DFT results

thorium ruthenium silicide (ThRuSi₃) (I4mm) was studied in r2SCAN+SOC, where its electronic DOS in a window of about ±0.4 eV centered on the Fermi energy equals 0.343 states/eV per atom. Within HSE, stannite HgCu₂GeTe₄ (I4̄2m) is found to have a calculated direct band gap of 0.367 eV. Within HSE, AuRbS₂O₈ (P1̄) is found to have a calculated maximum gap around the Fermi energy of 3.654 eV and a calculated HOMO-LUMO energy gap ΔEHL of 3.654 eV. Within SOGGA, InN (F-43m) is found to have a calculated HOMO-LUMO energy gap ΔEHL of 0.000 eV. Within SOGGA, distrontium cuprate (Sr₂CuO₃) (Immm) is found to have an electronic DOS in a window of about ±0.4 eV centered on the Fermi energy of 0.130 states/eV per atom. Within TM, the V_{Cs}⁰ defect in cesium lanthanum telluride (CsLaTe₂) (R3̄m) (pure-element reservoirs, 28-atom supercell) (remark: doubtful: it includes the strain energy of another functional's geometry) is found to have a defect formation energy of 3.21 eV. Within r²SCAN, the Pt_{Rh} defect in B2 rhodium aluminide (site fraction 1/16) is found to have a unit cell dimension a of 2.983 Å, a mean distance between the dopant and its 8 nearest neighbours of 2.615 Å and a change in cell volume per atom of 0.535 %. The Cd_{Au} defect in intermetallic YbAu₄ (C2/m) (site fraction 1/24) was studied in r²SCAN, where its ΔE_sub equals -0.01 eV. Within LDA, Ca3Au6Si2Ge4 (Fmm2) is found to have a calculated bandgap of 0.00 eV. The S_{O} defect (site 2 of 3) in bromine nitrate (NO₃Br) (P2₁2₁2₁) (8.33% S doping) was studied in HSE06+D3 (remark: doubtful: two programs disagree under rVV10), where its unit cell dimension a equals 4.697 Å, its unit cell dimension b equals 6.580 Å and its mean dopant–nearest-neighbour distance equals 1.737 Å. A (110) film of TiNbO4 (about 7 Å thick ({100} on the underlying tetragonal axes), with S for the outermost O) was studied in TM, where its electronic DOS in a window of about ±0.2 eV centered on the Fermi energy equals 0.417 states/eV per atom. ordered YTe₀.₅S₀.₅ (P6₃/mmc) was studied in rVV10, where its electronic DOS in a window of about ±0.4 eV centered on the Fermi energy equals 0.344 states/eV per atom.